| formula | space group | system | functional | remark | result |
|---|---|---|---|---|---|
| AlAs2In2Sb(010) surface | #8 | 6.5 Å film | HSE | - | mean distance to the nearest neighbour 2.555 Å; distance between the film's outermost nuclei 5.077 Å; shortest distance between two atoms 2.420 Å |
| Au2AgZn | R-3m | (10-10) surface, 8.4 Å film | r²SCAN | doubtful: the cells may differ in a second way, such as a distortion that only some of them made, so their differences needn't come from the stated change | mean distance to the nearest neighbour 2.650 Å; distance between the film's outermost nuclei 8.912 Å; shortest distance between two atoms 2.539 Å |
| intermetallic ScAu2AgGa2(11-20) surface | #164 | 4.4 Å film | r²SCAN | - | mean distance to the nearest neighbour 2.693 Å; distance between the film's outermost nuclei 2.715 Å; shortest distance between two atoms 2.650 Å |
| rock salt tin arsenide(110) surface | #225 | 12.1 Å film | r²SCAN | - | mean distance to the nearest neighbour 2.753 Å; distance between the film's outermost nuclei 10.15 Å; shortest distance between two atoms 2.731 Å |
| intermetallic Mg4In3(0001) surface | #176 | 13.2 Å film | r²SCAN | - | mean distance to the nearest neighbour 3.045 Å; distance between the film's outermost nuclei 10.62 Å; shortest distance between two atoms 3.025 Å |
| SrMgGe3 (strontium magnesium germanide) | #63 | (001) face, 8.1 Å film | r²SCAN | - | mean distance to the nearest neighbour 2.709 Å; distance between the film's outermost nuclei 6.419 Å; shortest distance between two atoms 2.429 Å |
| KBiO2 (potassium bismuth oxide) | #15 | (100) face, 9.6 Å film | HSE | - | mean distance to the nearest neighbour 2.205 Å; distance between the film's outermost nuclei 8.587 Å; shortest distance between two atoms 2.048 Å |
| CaLaCuTe3 (calcium lanthanum copper telluride) | #11 | (110) face, 7.7 Å film | HSE | - | mean distance to the nearest neighbour 2.830 Å; distance between the film's outermost nuclei 6.697 Å; shortest distance between two atoms 2.523 Å |
| ordered MgSe0.5Te0.5(11-20) surface | #166 | 6.0 Å film | HSE | - | mean distance to the nearest neighbour 2.740 Å; distance between the film's outermost nuclei 4.318 Å; shortest distance between two atoms 2.655 Å |
| intermetallic FePt2(001) surface | #141 | 5.7 Å film | GGA-PBEsol | - | mean distance to the nearest neighbour 2.702 Å; distance between the film's outermost nuclei 3.860 Å; shortest distance between two atoms 2.699 Å |
| Zr3As2 (zirconium arsenide) | - | slab model of the (001) surface, about 10 Å thick, with Ti for the outermost Zr | GGA-PBEsol | - | mean distance to the nearest neighbour 2.655 Å; height between the outermost atoms 8.750 Å; distance from a replaced site to the nearest atom of the rest of the film 2.572 Å |
| Pb2FeBiO6 (lead iron bismuth oxide) | #12 | (010) face, 11.3 Å film | r²SCAN | not the ground state | mean distance to the nearest neighbour 1.999 Å; distance between the film's outermost nuclei 10.86 Å; shortest distance between two atoms 1.658 Å |
| ordered In0.5Al0.5As0.5Sb0.5(11-20) surface | #156 | 8.6 Å film | HSE | - | mean distance to the nearest neighbour 2.571 Å; distance between the film's outermost nuclei 7.628 Å; shortest distance between two atoms 2.407 Å |
| AsBi3Se3(010) surface | #11 | 4.2 Å film | r²SCAN | - | mean distance to the nearest neighbour 2.717 Å; distance between the film's outermost nuclei 2.429 Å; shortest distance between two atoms 2.657 Å |
| AsPdS(001) surface | #198 | 11.8 Å film | r²SCAN | - | mean distance to the nearest neighbour 2.333 Å; distance between the film's outermost nuclei 10.35 Å; shortest distance between two atoms 2.243 Å |
| Y2GeAs | Cmcm | (001) surface, 6.0 Å film | r²SCAN | - | mean distance to the nearest neighbour 2.741 Å; distance between the film's outermost nuclei 4.219 Å; shortest distance between two atoms 2.576 Å |
| FeCoPt2 | I4/mmm | (100) surface, 7.5 Å film | GGA-PBEsol | - | mean distance to the nearest neighbour 2.555 Å; distance between the film's outermost nuclei 5.601 Å; shortest distance between two atoms 2.506 Å |
| V8Mo3 | C2/m | (100) surface, 10.7 Å film | r²SCAN | - | mean distance to the nearest neighbour 2.474 Å; distance between the film's outermost nuclei 9.861 Å; shortest distance between two atoms 2.352 Å |
| ordered Mg0.4Cd0.6Se0.4Te0.6(100) surface | #119 | 6.7 Å film | HSE | - | mean distance to the nearest neighbour 2.685 Å; distance between the film's outermost nuclei 5.025 Å; shortest distance between two atoms 2.610 Å |
| intermetallic HfTiMoCu(110) surface | #99 | 4.6 Å film | r²SCAN | - | mean distance to the nearest neighbour 2.528 Å; distance between the film's outermost nuclei 2.352 Å; shortest distance between two atoms 2.457 Å |
| CaGaAl2 | - | (001) film, about 11 Å thick (on the ordered crystal's own axes), with In for the outermost Al | GGA-PBEsol | - | mean distance to the nearest neighbour 2.707 Å; height between the outermost atoms 10.72 Å; distance from a replaced site to the nearest atom of the rest of the film 2.778 Å |
| fluorite-type mercuric fluoride(110) surface | - | 21.5 Å film | HSE | - | mean distance to the nearest neighbour 2.386 Å; distance between the film's outermost nuclei 19.72 Å; shortest distance between two atoms 2.344 Å |
| intermetallic Rh2InSn | - | slab model of the (100) surface, about 9 Å thick ({110} on the underlying cubic axes), with Fe for the outermost In | GGA-PBEsol | - | mean distance to the nearest neighbour 2.631 Å; height between the outermost atoms 6.812 Å; distance from a replaced site to the nearest atom of the rest of the film 2.598 Å |
| ordered Mg0.4Hg0.2Zn0.4Te(100) surface | #44 | 4.4 Å film | HSE | - | mean distance to the nearest neighbour 2.632 Å; distance between the film's outermost nuclei 3.027 Å; shortest distance between two atoms 2.573 Å |